{"formula": "β-Si3N4(0001) with 6.0 NH2 and 6.0 NH per nm²", "case": "reaction N-SiH3* + N → N-SiH2* + NH (hydrogen abstraction by a radical; following N-H* + SiH3(NiPr2) → N-SiH3* + HNiPr2; the grafted Si is bonded to one NH of the surface), 1.50 nm² cell", "xc": "rev-vdW-DF2//r2SCAN+rVV10", "remark": "not checked against measurements; no other adsorption site was searched", "initial-state adsorption energy ΔE_ads (negative if energetically favourable) [eV]": -0.15}
{"formula": "uncovered monoclinic HfO2 (-111)", "case": "ligand transfer O* + NbF5 → O-NbF4* + F*, which hands F to a top Hf atom (originally bonded to 6 O), surface area of 1.31 nm² per cell", "xc": "ωB97M-V//r2SCAN+rVV10", "remark": "not checked against measurements", "initial-state adsorption energy E_ads (negative values indicate binding) [eV]": -3.58, "reaction energy relative to the separated reactants [eV]": -3.49, "energy change of reaction from isolated reactants to product, best site found [eV]": -3.95}